First-principles data

- ZnGeAsP [I212121]: r²SCAN (remark: signs depend on the cell's orientation) e14 component of the piezoelectric stress tensor -0.07 C m⁻², e25 component of the piezoelectric stress tensor -0.08 C m⁻², e36 component of the piezoelectric stress tensor -0.13 C m⁻²
- Ba₅N₆Si₂ [P2₁2₁2₁]: r²SCAN (remark: signs depend on the cell's orientation) e14 component of the piezoelectric stress tensor -0.21 C m⁻², e25 component of the piezoelectric stress tensor -0.53 C m⁻², e36 component of the piezoelectric stress tensor -0.07 C m⁻²
- FeGa₂Se₄ [P4̄2m]: r2SCAN and PBEsol+U (remark: signs depend on the cell's orientation) e14 component of the piezoelectric stress tensor 0.02 C m⁻², e36 component of the piezoelectric stress tensor -0.11 C m⁻²
- Zn4P6N12Te [I-43m]: r²SCAN (remark: signs depend on the cell's orientation) e14 component of the piezoelectric stress tensor 0.13 C m⁻²
- H₂LiO₄P [Pna2₁]: r²SCAN (remark: signs depend on the cell's orientation) e15 component of the piezoelectric stress tensor 0.01 C m⁻², e24 component of the piezoelectric stress tensor 0.17 C m⁻², e31 component of the piezoelectric stress tensor 0.14 C m⁻², e32 component of the piezoelectric stress tensor 0.14 C m⁻², e33 component of the piezoelectric stress tensor 0.27 C m⁻²
- BaCuCoF6 [C2]: r2SCAN+U and HSE06 (remark: signs depend on the cell's orientation) e34 component of the piezoelectric stress tensor -0.01 C m⁻², e36 component of the piezoelectric stress tensor 0.24 C m⁻²
- BaGe₄O₉ [P321]: r²SCAN (remark: signs depend on the cell's orientation) e11 component of the piezoelectric stress tensor -0.11 C m⁻², e14 component of the piezoelectric stress tensor 0.03 C m⁻²
- ordered Hg₀.₂Cd₀.₈S [R3m]: r2SCAN+rVV10 and r2SCAN (remark: signs depend on the cell's orientation) e15 component of the piezoelectric stress tensor -0.24 C m⁻², e22 component of the piezoelectric stress tensor -0.36 C m⁻², e31 component of the piezoelectric stress tensor -0.22 C m⁻², e33 component of the piezoelectric stress tensor 0.45 C m⁻²
- Al₄CdP₄Se [R3m]: r²SCAN (remark: signs depend on the cell's orientation) e15 component of the piezoelectric stress tensor -0.02 C m⁻², e22 component of the piezoelectric stress tensor -0.04 C m⁻², e31 component of the piezoelectric stress tensor -0.03 C m⁻², e33 component of the piezoelectric stress tensor 0.13 C m⁻²
- Ag₂CaF₈ [I422]: r²SCAN (remark: signs depend on the cell's orientation) e14 component of the piezoelectric stress tensor -0.03 C m⁻²
- As₃Be₂PSi₂ [C2]: r²SCAN (remark: signs depend on the cell's orientation) e14 component of the piezoelectric stress tensor 0.09 C m⁻², e16 component of the piezoelectric stress tensor -0.15 C m⁻², e21 component of the piezoelectric stress tensor -0.17 C m⁻², e22 component of the piezoelectric stress tensor -0.03 C m⁻², e23 component of the piezoelectric stress tensor 0.11 C m⁻², e25 component of the piezoelectric stress tensor 0.12 C m⁻²
- O₆Sb₂TiZn [P1]: r²SCAN (remark: signs depend on the cell's orientation) e31 component of the piezoelectric stress tensor 0.14 C m⁻², e32 component of the piezoelectric stress tensor -0.01 C m⁻², e33 component of the piezoelectric stress tensor 1.33 C m⁻², e34 component of the piezoelectric stress tensor -0.11 C m⁻², e35 component of the piezoelectric stress tensor -0.58 C m⁻², e36 component of the piezoelectric stress tensor -0.09 C m⁻²
- GeS₂Se₂Sr₂ [Ama2]: r2SCAN+rVV10 and r2SCAN (remark: signs depend on the cell's orientation) e15 component of the piezoelectric stress tensor -0.53 C m⁻², e24 component of the piezoelectric stress tensor -0.04 C m⁻², e31 component of the piezoelectric stress tensor -0.38 C m⁻², e32 component of the piezoelectric stress tensor -0.12 C m⁻², e33 component of the piezoelectric stress tensor 0.25 C m⁻²
- CoO₄SrY [I4mm]: r2SCAN+U (remark: signs depend on the cell's orientation) e15 component of the piezoelectric stress tensor 0.59 C m⁻², e31 component of the piezoelectric stress tensor 0.31 C m⁻², e33 component of the piezoelectric stress tensor -0.61 C m⁻²
- CoMoO₆Te [P2₁2₁2]: r2SCAN+U+rVV10 and HSE06 (remark: signs depend on the cell's orientation) e14 component of the piezoelectric stress tensor 0.03 C m⁻², e25 component of the piezoelectric stress tensor 0.13 C m⁻², e36 component of the piezoelectric stress tensor 0.07 C m⁻²
- ErP₂Se₆Tl [P2₁]: r2SCAN+rVV10 and r2SCAN (remark: signs depend on the cell's orientation) e14 component of the piezoelectric stress tensor 0.09 C m⁻², e16 component of the piezoelectric stress tensor -0.08 C m⁻², e21 component of the piezoelectric stress tensor -0.10 C m⁻², e22 component of the piezoelectric stress tensor -0.11 C m⁻², e23 component of the piezoelectric stress tensor -0.03 C m⁻², e25 component of the piezoelectric stress tensor 0.09 C m⁻²
- MgZn3Te4 [I-42m]: r2SCAN+rVV10 and r2SCAN (remark: signs depend on the cell's orientation) e14 component of the piezoelectric stress tensor -0.01 C m⁻², e36 component of the piezoelectric stress tensor 0.00 C m⁻²
- RhPS [Pca21]: r²SCAN (remark: signs depend on the cell's orientation) e15 component of the piezoelectric stress tensor 0.16 C m⁻², e24 component of the piezoelectric stress tensor 0.04 C m⁻², e31 component of the piezoelectric stress tensor 0.23 C m⁻², e32 component of the piezoelectric stress tensor -0.14 C m⁻², e33 component of the piezoelectric stress tensor -0.06 C m⁻²
- AgCuO₄Y₂ [P6̄m2]: r²SCAN (remark: signs depend on the cell's orientation) e22 component of the piezoelectric stress tensor 0.02 C m⁻²
- B₇FMn₃O₁₃ boracite: r2SCAN+U and HSE06 (remark: signs depend on the cell's orientation) e15 component of the piezoelectric stress tensor -0.12 C m⁻², e22 component of the piezoelectric stress tensor 0.20 C m⁻², e31 component of the piezoelectric stress tensor 0.06 C m⁻², e33 component of the piezoelectric stress tensor 0.50 C m⁻²
- Ag₂B₂SSe₃ [C2]: r²SCAN (remark: signs depend on the cell's orientation) e34 component of the piezoelectric stress tensor 0.33 C m⁻², e36 component of the piezoelectric stress tensor 0.30 C m⁻²
- MnO₆Sc₂V [P1]: r2SCAN+U and HSE06 (remark: signs depend on the cell's orientation) e31 component of the piezoelectric stress tensor 0.85 C m⁻², e32 component of the piezoelectric stress tensor 0.78 C m⁻², e33 component of the piezoelectric stress tensor 1.19 C m⁻², e34 component of the piezoelectric stress tensor 0.12 C m⁻², e35 component of the piezoelectric stress tensor 0.36 C m⁻², e36 component of the piezoelectric stress tensor -0.23 C m⁻²
- Ag2AsPSe4 [P1]: r2SCAN+rVV10 and r2SCAN (remark: signs depend on the cell's orientation) e21 component of the piezoelectric stress tensor -0.11 C m⁻², e22 component of the piezoelectric stress tensor -0.25 C m⁻², e23 component of the piezoelectric stress tensor -0.16 C m⁻², e24 component of the piezoelectric stress tensor 0.01 C m⁻², e25 component of the piezoelectric stress tensor -0.02 C m⁻², e26 component of the piezoelectric stress tensor 0.05 C m⁻²
- Ag₃F₈Fe [P1]: PBEsol+U (remark: signs depend on the cell's orientation) e31 component of the piezoelectric stress tensor 0.00 C m⁻², e32 component of the piezoelectric stress tensor 0.00 C m⁻², e33 component of the piezoelectric stress tensor 0.08 C m⁻², e34 component of the piezoelectric stress tensor 0.02 C m⁻², e35 component of the piezoelectric stress tensor -0.01 C m⁻², e36 component of the piezoelectric stress tensor -0.01 C m⁻²
- BeSe₄Zn₃ [I4̄2m]: r²SCAN (remark: signs depend on the cell's orientation) e14 component of the piezoelectric stress tensor 0.03 C m⁻², e36 component of the piezoelectric stress tensor 0.04 C m⁻²
- Mg₃SeTe₂ [Cc]: r2SCAN+rVV10 and r2SCAN (remark: signs depend on the cell's orientation) e11 component of the piezoelectric stress tensor 0.14 C m⁻², e12 component of the piezoelectric stress tensor -0.15 C m⁻², e13 component of the piezoelectric stress tensor -0.01 C m⁻², e15 component of the piezoelectric stress tensor 0.10 C m⁻², e24 component of the piezoelectric stress tensor 0.11 C m⁻², e26 component of the piezoelectric stress tensor -0.15 C m⁻²
- LaO₆RuSrZn [Pc]: r2SCAN and HSE06 (remark: signs depend on the cell's orientation) e31 component of the piezoelectric stress tensor -0.05 C m⁻², e32 component of the piezoelectric stress tensor 0.10 C m⁻², e33 component of the piezoelectric stress tensor 0.19 C m⁻², e35 component of the piezoelectric stress tensor -0.07 C m⁻²
- InLiMo₃O₈ [P3m1]: r2SCAN+U (remark: signs depend on the cell's orientation) e15 component of the piezoelectric stress tensor -0.50 C m⁻², e22 component of the piezoelectric stress tensor 0.17 C m⁻², e31 component of the piezoelectric stress tensor -0.34 C m⁻², e33 component of the piezoelectric stress tensor -0.09 C m⁻²
- BaNbS₆Ta [P3]: r2SCAN+rVV10 and r2SCAN (remark: signs depend on the cell's orientation) e11 component of the piezoelectric stress tensor -0.23 C m⁻², e14 component of the piezoelectric stress tensor -0.02 C m⁻², e15 component of the piezoelectric stress tensor 0.17 C m⁻², e22 component of the piezoelectric stress tensor -0.01 C m⁻², e31 component of the piezoelectric stress tensor -0.66 C m⁻², e33 component of the piezoelectric stress tensor -0.72 C m⁻²
- defect chalcopyrite Al₂HgTe₄: r2SCAN+rVV10 and r2SCAN (remark: signs depend on the cell's orientation) e14 component of the piezoelectric stress tensor 0.20 C m⁻², e15 component of the piezoelectric stress tensor -0.05 C m⁻², e31 component of the piezoelectric stress tensor -0.01 C m⁻², e36 component of the piezoelectric stress tensor 0.14 C m⁻²
- KSrAsO₄·8H₂O [I4₁md]: r²SCAN (remark: signs depend on the cell's orientation) e15 component of the piezoelectric stress tensor 0.00 C m⁻², e31 component of the piezoelectric stress tensor -0.05 C m⁻², e33 component of the piezoelectric stress tensor -0.05 C m⁻²
- BaIn2Te4 [I422]: r2SCAN+rVV10 and r2SCAN (remark: signs depend on the cell's orientation) e14 component of the piezoelectric stress tensor 0.12 C m⁻²